1. the bcc Mo(110) / 4 atomic planes of hcp Re(0001) / bcc Mo(110) junction, listed from the bottom up, matched at 14:15:14 surface cells, strained by up to 0.9%, each crystal's close-packed rows turned from the last one's by 11° then 11°: DFT (r2SCAN) (remark: an idealized interface) layer spacing where the rhenium meets the upper molybdenum 2.33 angstrom, smallest Re–Mo nearest-neighbor distance at the interface with the upper Mo 2.54 angstrom
2. fcc Cu(111) / 3 atomic planes of hcp Ti(0001) / 7 atomic planes of N-terminated rock-salt TiN(111) / fcc Cu(111) junction, listed from the bottom up, matched at 13:9:9:13 surface cells, strained by up to 2.1%, each crystal's close-packed rows turned from the last one's by 14° then 0° then 14°, the two leads aligned: DFT (r2SCAN) (remark: an idealized interface) interlayer spacing (between the Ti and the TiN) 1.16 Å, shortest Ti-N distance (between the Ti and the TiN) 2.06 Å, shortest Ti-Ti distance (between the Ti and the TiN) 2.92 Å
3. L12 Al3Sc(111) / 4 atomic planes of bcc Ta(110) / L12 Al3Sc(111) junction, lowest layer named first, shared in-plane supercell holding 4:15:4 surface cells, peak strain 4%, angle between close-packed rows across the lower interface 22°, across the upper 22°, metal on both sides oriented alike: DFT (r2SCAN) (remark: an idealized interface) interlayer spacing (between the lower Al3Sc and the Ta) 2.40 Å, shortest Al–Ta distance across the interface between the lower Al3Sc and the Ta layer 2.62 angstrom, shortest Sc–Ta distance across the interface between the lower Al3Sc and the Ta layer 2.73 angstrom
4. the bcc Mo(110) / 1 atomic plane of hcp Ru(0001) / bcc Mo(110) junction, listed from the bottom up, matched at 14:15:14 surface cells, strained by up to 1.8%, each crystal's close-packed rows turned from the last one's by 11° then 11°: DFT (r2SCAN) (remark: an idealized interface; a layer is distorted or partly rebuilt) layer spacing where the ruthenium meets the upper molybdenum 2.19 angstrom, smallest Ru–Mo nearest-neighbor distance at the interface with the upper Mo 2.47 angstrom